Simulation summary

| Crystal | System | Theory | Remark | Areal net Bader charge density of the lower IrAl slab [e/nm²] | Bader charge per area on the Ru (positive = electron loss) [e/nm²] | net Bader charge per unit area on the top IrAl [e/nm²] |
|---|---|---|---|---|---|---|
| CsCl-type IrAl(110) / 4 atomic planes of hcp Ru(0001) / CsCl-type IrAl(110) junction | from bottom to top, 5:10:5 cell coincidence, strain no more than 3.2%, close-packed rows aligned | DFT (r2SCAN) | an idealized interface | 2.6 | -5.2 | 2.6 |